Computed values

Compound & Space group & Case & Functional & Remark & Result \\
\hline
wurtzite GaN & - & $\mathrm{Al_{Ga}}$–$\mathrm{Vac_{Ga}}$ pair, charge state -3, C1 symmetry & r2SCAN meta-GGA & - & shortest Al–N bond length at the defect 1.795 Å; total spin magnetic moment 0 μ_B \\
monoclinic ZrO$_{2}$ & - & $\mathrm{F_{O}}$–$\mathrm{Mg_{Zr}}$ pair, charge 0, spin 1/2, on the O site with 3 Zr at a mean 2.09 Å, about C1 symmetry, nucleus: Zr with 7 O at 2.03 to 2.26 Å, 2.2 Å from the atom with the most spin & HSE06 hybrid DFT & this charge is never the stable one; the isotropic part is numerically unsure by about 3 MHz; the isotropic part lacks core polarization & smallest-magnitude principal value of the ⁹¹Zr hyperfine tensor 10.5 MHz; zirconium-91 principal hyperfine coupling (intermediate in magnitude) 10.9 MHz; ⁹¹Zr hyperfine interaction tensor eigenvalue of greatest magnitude 12.6 MHz \\
BP (F-43m) at 3.12% Mg occupancy of the B site (1.3×10²¹ Mg atoms per cm³) & - & periodically repeated neutral dopants, lattice constants fixed at the undoped r2SCAN values, no SOC & TASK on r2SCAN geometries & not checked against measurements; the mass is rough, as the band is strongly mixed & doped-to-undoped band velocity ratio at the Fermi surface, corrected for supercell band folding 0.83 \\
SiH$_{3}$N(CH$_{3}$)$_{2}$* → SiH$_{2}$N(CH$_{3}$)$_{2}$* + H* over Si-terminated TaSi$_{2}$(10$\bar{1}$2) in the presence of 7.9 CH$_{3}$O per nm² & - & 1.53 nm² of surface per periodic cell & harmonic transition-state theory on rev-vdW-DF2 & this method missed its lab check on clean surfaces' barriers; the layer has a lower arrangement that the search missed; the surface itself rearranges; counts from the reactant's rearranged layer; the top may be too high, as its layer is in a higher form than the reactant's; the search may have missed a lower arrangement of the layer; may include a further rebuilding of the surface; may be too fast, as any rise to the separated fragments isn't counted & log10 of the reactive sticking probability at 300 °C, assuming no blocking by the layer -13.6 \\
Cl-covered Ge(001)-2×1 & - & reaction GeH4(g) + Cl* → GeH3* + HCl(g) (exchange with a surface group; the two bonds swap partners) at a surface Ge atom, cell cross-section 2.56 nm² parallel to the surface & HSE06-D3(BJ)//r2SCAN+rVV10 & not checked against measurements & adsorption energy before reaction (negative if bound) -0.18 eV; energy of reaction between isolated reactants and isolated products -0.12 eV; energy of reaction from isolated reactants to adsorbed products, before any product desorbs -0.22 eV; ΔE$_{des}$ of the gaseous product 0.11 eV \\
A-La$_{2}$O$_{3}$ & - & $\mathrm{Mn_{La}}$ defect, charge 0, spin 2, about C1 symmetry, nucleus: Mn with 4 O at 1.89 to 1.93 Å, part of the defect and with the most spin & r2SCAN on HSE06 geometries & - & spin density integrated over the atom's Voronoi cell 3.746 electrons \\
non-crystalline Ga$_{2}$O$_{3}$ & - & O atom (neighbours Ga at 1.86 Å (which has 4 O), Ga at 1.92 Å (5 O), Ga at 1.98 Å (6 O)), quenched structure 8, no defects, broadening of 1 eV, energy axis shifted so the ZnO peak matches experiment & LAK with a full core hole on r2SCAN geometries & such values missed their lab check; a learned potential made the glass & O K-edge absorption onset at a cross section of 0.25 Mb 532.28 eV; intensity-weighted mean energy of the O K-edge absorption (528–548 eV) 539.02 eV; O K-edge XAS peak position (1st of 2 peaks) 534.1 eV; O K-edge absorption peak energy (2nd of 2 peaks) 540.2 eV \\
amorphous oxide with a metal composition of In:Ga:Zn = 2:1:3 & - & In atom (neighbours O at 2.11, 2.20, 2.20, 2.26, 2.31 and 2.34 Å; nearest metal Zn at 3.20 Å; 4.17 Å from the defect) at an O vacancy with one H 2.9 Å away (charge 0; as H on metal; the missing O was bonded to 3 In; the metals nearest to the vacant site are In at 2.1 Å, In at 2.5 Å, In at 2.6 Å, Ga at 2.7 Å and Ga at 3.1 Å) & r2SCAN meta-GGA & a learned potential made the glass; the structure isn't a minimum in HSE06; it may ionize in a larger cell; this form is never the stable one in HSE06 & atomic s spin population ρ$_{s}$ in the PAW sphere 0.005 electrons; p-projected spin density integrated over the atomic PAW sphere 0.002 electrons; net spin of d character in the atom's projector augmented-wave sphere 0.000 electrons \\
gaseous MoO2(NMe2)2 & - & name: bis(dimethylamido)dioxomolybdenum & G0W0@ωB97X-D3(BJ)//ωB97X-D3(BJ) & not checked against measurements & ionization energy of occupied level 1, counted from the highest, degenerate levels grouped 8.5 eV; ionization energy of occupied level 2, counted from the highest, degenerate levels grouped 9.6 eV; ionization energy of occupied level 3, counted from the highest, degenerate levels grouped 10.5 eV; ionization energy of occupied level 4, counted from the highest, degenerate levels grouped 10.9 eV; ionization energy of occupied level 5, counted from the highest, degenerate levels grouped 11.8 eV; ionization energy of occupied level 6, counted from the highest, degenerate levels grouped 12.2 eV \\
amorphous BN with sp² bonding & - & reaction B-N + H2S → B-SH + H-N of one molecule with one B-N bond, minimum over the sampled bonds of this type & rev-vdW-DF2 on r2SCAN+rVV10 geometries & barely checked against measurements; the glass is a bond-switching model; probably about 0.2 eV too low, to judge by coupled cluster on molecules & relative TS energy ΔE$_{TS}$ (w.r.t. the gas-phase reactant and guest-free glass) -0.10 eV \\
Zn_Hf defect near the interface between amorphous HfO$_{2}$ and the amorphous InGaZn$_{4}$O$_{7}$ beneath it & - & at a depth of 1.1 Å in amorphous HfO$_{2}$ from interface 2, 6-fold coordinated by O & HISS & one site in one model; shallow levels aren't counted & stable charge state q at E$_{F}$ = E$_{V}$ (amorphous InGaZn$_{4}$O$_{7}$) 0.00 e; stable charge q with the Fermi energy at the amorphous InGaZn$_{4}$O$_{7}$ conduction-band edge -2 e \\
gaseous SiO(OH)2 & - & name: dihydroxooxosilicon & binary-encounter-Bethe (BEB) theory on G0W0 levels//ωB97X-D3(BJ) & not checked against measurements & electron kinetic energy at the ionisation cross-section peak (E$_{peak}$) 90 eV \\
ordered Mg$_{0.25}$Zn$_{0.75}$Se & P$\bar{4}$3m, No. 215 & $\mathrm{Zr_{Zn}}$ defect, alloy with ordered site occupancies & r2SCAN with HSE06 band edges & - & q$_{max}$ (stable charge states) 2 e; lowest stable charge state q 0.00 e \\
amorphous oxide with a metal composition of In:Ga:Zn = 1:3:6 & - & O atom (bonded to 1 In, 2 Ga and 1 Zn; 3.68 Å from the defect) at an O vacancy holding one H (charge +1; as H on metal; the missing O was bonded to 3 In and 1 Zn; nearest metals In at 2.2 Å, In at 2.5 Å, Zn at 2.5 Å, In at 2.5 Å and In at 3.0 Å) & HSE06 on r2SCAN geometries & such values missed their lab check; a learned potential made the glass; the sign means little, as η is near 1 & nuclear quadrupole coupling constant C_Q of ¹⁷O 1.94 MHz \\
a-Al$_{2}$O$_{3}$ on a-In$_{3}$GaZn$_{2}$O$_{8}$ & - & O atom (bonded to 1 Al at 1.86 Å and 2 In at 2.02 to 2.15 Å; 4.6 Å from the defect's centre; 0.6 Å into the amorphous In3GaZn2O8 from the interface) at an O vacancy (charge 0; 1.2 Å into the amorphous Al2O3 from the interface) in a stack & HSE06 ΔSCF & atoms' shifts narrowly missed their lab check; one small model of the interface & O 1s binding energy shift relative to the average inside the defect-free amorphous In$_{3}$GaZn$_{2}$O$_{8}$ -0.41 eV \\
Rh(C$_{2}$H$_{4}$)$_{2}$(acac) adsorbed on the (111) facet of rhodium precovered with 5.7 NH per square nanometre & - & 1.57 nm² cell, acac: acetylacetonate & optB88-vdW//rev-vdW-DF2 & the same calculation in rev-vdW-DF2 missed its lab check on clean surfaces & energy of adsorption (negative = exothermic) -1.42 eV \\